First-principles data

When Sn7Ge6PbSi2 in Pm is calculated with optB88-vdW (remark: doubtful: it includes the strain energy of another functional's geometry), the enthalpy of mixing ΔH_mix from the Pm end members Sn7Ge6Si3 and Sn7Ge6Pb3 is 17.79 meV atom⁻¹.